HSE06 hybrid DFT predicts that interstitial H next to interstitial H in rutile TiO2 (P42/mnm) (charge 0, spin 1, about C1 symmetry, nucleus: Ti with 6 O at 1.99 to 2.04 Å, 5.46 Å from the atom with the most spin) (remark: not checked against measurements) has a nuclear quadrupole coupling constant CQ of ⁴⁷Ti of 30.5 MHz and an EFG asymmetry parameter η of 0.10.